PET-OMat-S (machine-learned potential) run on Ga4N3As [Cm] finished: ΔHf = -0.19 eV/atom
PBE+U run on Mn9CdZn2O16 [C2] finished: ΔHf = -1.97 eV/atom
r²SCAN+D3(BJ) run on TaPtS4 [P2/m] finished: ΔHf = -0.76 eV/atom
WC run on W3GeSi5 [Imm2] (remark: doubtful: it includes the strain energy of another functional's geometry) finished: ΔHf = -0.32 eV/atom
revPBE run on BAs [P63/mmc] (remark: doubtful: it includes the strain energy of another functional's geometry) finished: ΔHf = 0.97 eV/atom
LAK run on Pb2HfTiO6 [P4mm] finished: ΔHf = -2.81 eV/atom
RPBE run on InAlN2 [R3m] finished: ΔHf = -0.52 eV/atom
PBEsol run on BaMgHfZrO6 [Pmmm] finished: ΔHf = -2.99 eV/atom
SCAN run on Zr3S4Se2 [P3m1] (remark: doubtful: it includes the strain energy of another functional's geometry) finished: ΔHf = -1.71 eV/atom
r²SCAN run on Pb2HfZrO6 [P4/mmm] (remark: doubtful: it includes the strain energy of another functional's geometry) finished: ΔHf = -2.78 eV/atom
rev-vdW-DF2 run on SrCaAsCl [Pmmm] finished: ΔHf = -1.72 eV/atom
MACE-MPA-0 (machine-learned potential) run on HfTi3Si3Ge [Pm] finished: ΔHf = -0.72 eV/atom
TPSS run on Sc3Y2N5 [I4/mmm] (remark: doubtful: it includes the strain energy of another functional's geometry) finished: ΔHf = -1.87 eV/atom
r²SCAN run on HgZnGa4S8 [C2] (remark: doubtful: it includes the strain energy of another functional's geometry) finished: ΔHf = -0.79 eV/atom
r²SCAN run on VTaNbC3 [P-3m1], P-3m1 atomic arrangement with 0% mixed pairs finished: ΔHf = -0.63 eV/atom
r²SCAN run on Sc5AlN6 [P-3m1] finished: ΔHf = -2.03 eV/atom
PBEsol run on HfVN2 [P-6m2] finished: ΔHf = -1.46 eV/atom
MACE-MPA-0 (machine-learned potential) run on LiPdGa6 [P4/mmm] (remark: doubtful: it relaxed to a cell whose proportions differ from the given one's by over 8%) finished: ΔHf = -0.26 eV/atom
PBE+U run on MnFe3P4O16 [Pm] finished: ΔHf = -2.36 eV/atom
MACE-MPA-0 (machine-learned potential) run on Au4Ni2Pd3Sb3 [P3m1] finished: ΔHf = 0.07 eV/atom
PBE run on BaAl2ZrO6 [P4/mmm] (remark: doubtful: it includes the strain energy of another functional's geometry) finished: ΔHf = -2.80 eV/atom
MACE-MPA-0 (machine-learned potential) run on BaCuO2 [Pmma] finished: ΔHf = -1.68 eV/atom
PBEsol run on Y2WO6 [Ccce] finished: ΔHf = -3.10 eV/atom [expt.: Y2WO6 (P2/c): formation enthalpy -2929 kJ/mol, or -3.373 eV/atom]
MACE-MPA-0 (machine-learned potential) run on Sc2In3B3N8 [Pm] finished: ΔHf = -0.44 eV/atom